Simulation summary

According to LDA, a (1 1 0) slab of tetragonal Y5Bi4Se (space group I4/m, no. 87) (6.9-Å-thick slab) has a density of states within about 0.2 eV of the Fermi level of 0.423 states/eV per atom.
At the r²SCAN level, a slab model of the (110) surface of Ta3W (~9 Å thick, outermost W replaced by Re) shows a density of states within about 0.2 eV of the Fermi level of 0.918 states/eV per atom.
According to r²SCAN, a (1 1 0) slab of tetragonal Zr2FePd (space group P4/mmm, no. 123) (6.8-Å-thick slab) has a density of states within about 0.2 eV of the Fermi level of 0.715 states/eV per atom, a spin polarisation near the Fermi level of -15.01 % and a largest spin moment on one atom of 2.095 μB.
According to BEEF-vdW, a (1 0 0) slab of tetragonal ScZr2Zn5 (space group I4/mmm, no. 139) (11.1-Å-thick slab) has a density of states within about 0.2 eV of the Fermi level of 0.772 states/eV per atom.
At the HSE03 level, SrAl (space group R-3m) shows a density of states within about 0.2 eV of the Fermi level of 0.464 states/eV per atom and a mean Fermi velocity of 3.636 10⁵ m/s.
According to r²SCAN, the (001) surface of Ti5C4O (space group Immm) (22.8 Å film) has a density of states within about 0.2 eV of the Fermi level of 0.256 states/eV per atom.
According to GGA-PBEsol, a (10-10) slab of hexagonal Hf3IrAl3Si2 (space group P-62m, no. 189) (22.7-Å-thick slab) has a density of states within about 0.2 eV of the Fermi level of 0.604 states/eV per atom.
According to HSEsol, the (100) surface of CaMg2Zn9 (space group C2/m) (8.5 Å film) has a density of states within about 0.2 eV of the Fermi level of 0.305 states/eV per atom.